tetragonal I4 Se1 Tl6 (P4/mnc) | DFT (PBEsol) | formation energy: -0.5 eV/atom [experiment: formation enthalpy -609.7 kJ/mol (298 K, EMF)]